{"compound": "Li2GeS3", "space_group": "Cmc21", "method": "PBE0@PBE", "theoretical energy band gap [eV]": 4.25}